| Formula | Case | Functional | Si-Ge bond length of the newly formed bond in the product [Å] | H-Ge bond length of the newly formed bond in the product [Å] |
|---|---|---|---|---|
| clean Ge(001)-2×1 | reaction Si3H8(g) → Si3H7* + H* (dissociative adsorption) at neighbouring atoms of two dimers in one row (bare Ge and bare Ge), 2.56 nm² cell | r2SCAN+rVV10 | 2.39 | 1.55 |